Formula	Symmetry	System	Method	Remark	Result
PbFCl-type SrFCl	-	biaxially strained by -2.4% in the (001) plane	GGA-PBE	-	elastic strain energy 5.097 meV per atom; direction-averaged in-plane stress σ$_{ip}$ (positive for tension) -1.706 GPa
Bi4S3Te3	P2/m	-	r2SCAN+D3(BJ)	-	atomic volume 30.6 Å³ per atom
Sn4S3Se5	Cm	-2% biaxial strain in the (100) plane	r2SCAN+D3(BJ)-ATM	-	calculated minimum direct energy gap 0.927 eV
Zr3GeO8	Immm	-	PBE0@PBE	-	calculated minimum direct energy gap 4.612 eV
ZrN	P63/mmc	+0.5% uniaxial strain along [0001]	GGA-PBEsol	doubtful	Fermi velocity averaged over the Fermi surface 4.758 10⁵ m/s
Ba$_{2}$CuCrF$_{8}$	Fmmm	biaxially strained by -0.75% in the (100) plane	GGA-PBE	-	largest on-site spin moment 3.461 Bohr magnetons; elastic strain energy 0.778 meV per atom; direction-averaged in-plane stress σ$_{ip}$ (positive for tension) -0.706 GPa
ScCu3Al2O6	C2/m	-	SevenNet-0+D3(BJ) (machine-learned potential)	-	bulk modulus K 149 GPa
AgCrSeTe	R3m	-	DFT-LDA	-	electronic density of states near the Fermi level (within about 0.2 eV) 0.444 states/eV per atom; Fermi velocity averaged over the Fermi surface 3.550 10⁵ m/s; spin polarization near the Fermi level 98.57 %; largest on-site spin moment 2.835 Bohr magnetons
Zr4SSeTe6	Pm	-	rev-vdW-DF2	-	atomic volume 28.1 Å³ per atom
TaVRe	Imma	+2% uniaxial strain along [001], other dimensions held	GGA-PBEsol	-	avg. NN distance r$_{NN}$ 2.680 angstrom; distance from rhenium to the closest atom in its first coordination shell 2.554 angstrom; d$_{max}$ from Re to its first coordination shell 2.573 angstrom
LaSc$_{2}$S$_{4}$Cl	P4/mmm	-	GGA-PBEsol	without LO-TO splitting	highest-frequency Γ mode without LO–TO splitting 338 cm^-1
CrOCl	-	sheet	r2SCAN meta-GGA	-	largest on-site spin moment 2.446 Bohr magnetons